Computed values

## CaIrGaSn (Cmc2_1, No. 36)
r2SCAN+SOC results
remark: doubtful: it includes the strain energy of another functional's geometry
energy of formation: -0.64 eV/atom

## Sc8Al3InSe4 (R-3m, No. 166)
SevenNet-l3i5 (machine-learned potential) results
energy of formation: -0.92 eV/atom

## Ba5Sr2 (R-3m)
HSE06 results
remark: doubtful: it includes the strain energy of another functional's geometry
energy of formation: 0.01 eV/atom

## Mg2AlGa3S4Se4 (P1, No. 1)
HSE06 results
energy of formation: -1.04 eV/atom

## Ca3Hg2As4 (C2/m, No. 12)
vdW-DF3-opt1 results
remark: doubtful: it includes the strain energy of another functional's geometry
energy of formation: -0.76 eV/atom

## Hf5RuRh4 (P4/mmm)
LDA results
remark: doubtful: it includes the strain energy of another functional's geometry
energy of formation: -0.84 eV/atom

## SrRhAs (P6_3/mmc, No. 194)
r2SCAN+SOC results
remark: doubtful: it includes the strain energy of another functional's geometry
energy of formation: -0.93 eV/atom

## Co5Ga4Ge (P4/mmm, No. 123)
r2SCAN results
remark: doubtful
energy of formation: -0.14 eV/atom

## Nb2AuC (R3m, No. 160)
r2SCAN results
energy of formation: -0.47 eV/atom

## PtTa2S4Se2 (C2/m, No. 12)
r2SCAN+SOC results
remark: doubtful: it includes the strain energy of another functional's geometry
energy of formation: -0.93 eV/atom

## RbCl2F (P4/mmm, No. 123)
r2SCAN results
energy of formation: -1.54 eV/atom

## Li5Y3 (Amm2, No. 38)
r2SCAN results
remark: doubtful
energy of formation: 0.17 eV/atom